Calculated properties

Q: What does rev-vdW-DF2//r2SCAN+rVV10 give for atomic H adsorbed on Si(111), with one H on each top Si atom (coverage 0.87 per nm², reacted: H2 (with H from the surface, unbound)) (remark: not checked against measurements; other products may be lower)?
A: The reactive adsorption energy from the gas (negative if exothermic) is -1.32 eV.

Q: What does HSE06-D3//r2SCAN+rVV10 give for MoF6 on an amorphous InGaZnO4 film surface with [OH] = 6.9 nm⁻² (coverage 0.86 per nm², reacted: MoOF6 (with O from the surface, on In and Zn)) (remark: not checked against measurements; one small patch, and a learned potential made the glass; the surface is metastable, as it has a lower form; other products may be lower)?
A: The reactive adsorption energy from the gas (negative if exothermic) is -2.40 eV.

Q: What does r2SCAN+rVV10 give for Si2Cl6 on pristine cubic (bixbyite) Y2O3(111) (coverage 0.52 per nm², reacted: split into Si2Cl4 (on O) and 2 × Cl (on Y), 2 Si-Cl bonds opened) (remark: not checked against measurements; other products may be lower)?
A: The reactive adsorption energy from the gas (negative if exothermic) is -7.39 eV.

Task: estimate the vdW-DF2 result for CF3COOH over a complete fcc-hollow H adlayer on Co(0001) (coverage 1.19 per nm², reacted: C2H2O2F3 (with H from the surface, on Co)) (remark: not checked against measurements; other products may be lower).
Answer: reactive adsorption energy from the gas (negative if exothermic) -0.33 eV

Task: estimate the RPBE-D3//r2SCAN+rVV10 result for MoF6 adsorbed on an amorphous Si3N4 surface carrying 4.3 NH2 and 4.3 NH groups per nm² (coverage 0.86 per nm², reacted: split into MoF5 (on N) and F (on Si), 1 Mo-F bond opened) (remark: not checked against measurements; one small patch, and a learned potential made the glass; the surface is metastable, as it has a lower form; other products may be lower).
Answer: reactive adsorption energy from the gas (negative if exothermic) -3.14 eV

Task: estimate the rev-vdW-DF2 result for O3 on unpassivated, bare Pd(111) (coverage 0.95 per nm², reacted: split into O2 (on Pd) and O (on Pd), 1 O-O bond opened) (remark: the same calculation in r2SCAN+rVV10 missed its lab check; other products may be lower).
Answer: reactive adsorption energy from the gas (negative if exothermic) -3.68 eV

Task: estimate the r2SCAN+rVV10 result for RuO4 on clean InP(110) (coverage 0.68 per nm², reacted: split into RuO3 (on In and P) and O (on In and P), 1 Ru-O bond opened) (remark: this method missed its lab check; other products may be lower).
Answer: reactive adsorption energy from the gas (negative if exothermic) -4.48 eV

Task: estimate the ωB97M-V//r2SCAN+rVV10 result for SiI4 on hydroxylated monoclinic HfO2(-111) with 2.3 terminal and 2.3 bridging OH per nm² (coverage 0.76 per nm², reacted: split into SiI3 (on Hf and O) and I (on Hf), 1 I-Si bond opened) (remark: not checked against measurements; other products may be lower).
Answer: reactive adsorption energy from the gas (negative if exothermic) -2.85 eV

Task: estimate the HSE06-D3//r2SCAN+rVV10 result for SiCl2 adsorbate on dimerized Si0.5Ge0.5(100), 2×1 reconstruction, every dimer atom carrying exactly one H (coverage 0.82 per nm², reacted: its Si on 1 Ge and 1 Si, inserted into a surface bond, and in the surface 1 Ge-Si bond opened) (remark: not checked against measurements; one random arrangement of the alloy; other products may be lower).
Answer: reactive adsorption energy from the gas (negative if exothermic) -2.36 eV

Task: estimate the HSE06-D3//r2SCAN+rVV10 result for AlMe2Cl adsorbed on α-cristobalite SiO2(101) with 4.9 OCH3 per nm² (coverage 0.61 per nm², reacted: split into AlCH3Cl (on O) and C2H6 (with CH3 from the surface, unbound), 1 Al-C bond opened) (remark: not checked against measurements; counts from the monomer, though the vapour can be largely dimers; other products may be lower).
Answer: reactive adsorption energy from the gas (negative if exothermic) -3.24 eV

Q: What does vdW-DF2 give for GaEt3 adsorbed on bare Pt(111) (coverage 0.94 per nm², reacted: split into GaC2H5 (on Pt) and 2 × C2H5 (on Pt), 2 Ga-C bonds opened) (remark: the same calculation in r2SCAN+rVV10 missed its lab check; other products may be lower)?
A: The reactive adsorption energy from the gas (negative if exothermic) is -3.28 eV.

Q: What does vdW-DF2 give for NF3 adsorbate on TiN(111) capped with a saturated NH layer in place of the next N layer (coverage 1.08 per nm², reacted: split into NHF2 (with H from the surface, unbound) and F (on Ti), 1 F-N bond opened) (remark: not checked against measurements; an idealized termination; other products may be lower)?
A: The reactive adsorption energy from the gas (negative if exothermic) is -3.83 eV.

Q: What does ωB97M-V//r2SCAN+rVV10 give for HF adsorbed on hydroxylated monoclinic ZrO2(-111), with 4.5 bridging OH per nm² (coverage 0.75 per nm², reacted: split into F (on Zr) and H (on O), 1 F-H bond opened) (remark: not checked against measurements; other products may be lower)?
A: The reactive adsorption energy from the gas (negative if exothermic) is -1.73 eV.

Q: What does r2SCAN+rVV10 give for Zr(NEtMe)4 adsorbed on hydroxylated anatase TiO2(001), with 4.7 terminal OH per nm² (coverage 0.39 per nm², reacted: ZrC12H34N4 (with H2 from the surface, on O)) (remark: not checked against measurements; the real surface's reconstruction is left out; other products may be lower)?
A: The reactive adsorption energy from the gas (negative if exothermic) is -3.25 eV.

Q: What does rev-vdW-DF2//r2SCAN+rVV10 give for acetylacetone (enol) adsorbed on hydroxylated wurtzite ZnO(0001), with 5.6 bridging OH per nm² (coverage 0.92 per nm², reacted: split into C5H7O2 (on Zn) and H (on O), 1 O-H bond opened) (remark: not checked against measurements; the slab has an unscreened polarization field; other products may be lower)?
A: The reactive adsorption energy from the gas (negative if exothermic) is -1.78 eV.

Q: What does ωB97M-V//r2SCAN+rVV10 give for acetic acid adsorbed on bare hexagonal La2O3(0001) (coverage 0.83 per nm², reacted: split into C2H3O2 (on La) and H (on O), 1 O-H bond opened) (remark: other products may be lower)?
A: The reactive adsorption energy from the gas (negative if exothermic) is -1.93 eV.